DFT results

| formula | system | theory | remark | transition level above valence band of amorphous HfO2 (+4/0) [eV] |
|---|---|---|---|---|
| an O vacancy with added N near the interface of amorphous HfO2 on amorphous SiO2 | 5.5 Å into the amorphous HfO2 from interface 1 | HSE06 | one site in one model; the defect moves or rebonds away from this site; includes a wider rearrangement of the stack; an unsure charge correction; this method missed its lab check | 2.22 |